Calculated properties

Compound	Space group	System	Theory	Remark	Result
AuSc3O6	P-1	(100) slab, 6.4 Å thick layer	r2SCAN+D3(BJ)	-	E_vac − E_VBM 6.15 eV
ZrGe2Si3N8	Cc	-	HSE	-	calculated largest energy gap near the Fermi level 4.440 eV; calculated highest occupied to lowest unoccupied eigenvalue gap 4.440 eV
AlCr2C	R-3m	(11-20) slab, 8.4 Å thick layer	r²SCAN	-	nearest-neighbor distance averaged over all atoms 2.113 Å; film thickness (nucleus to nucleus) 7.118 Å; shortest interatomic contact 1.928 Å
GaNb	I4_1/amd	(001) slab, 14.8 Å thick layer	HSE	doubtful: it includes the strain energy of another functional's geometry	surface formation energy 2.37 J m⁻²